- orthorhombic Mg₃SSe₂(100) in Immm, 5.7 Å thick layer: hybrid DFT (HSE06) surface energy 0.97 J/m2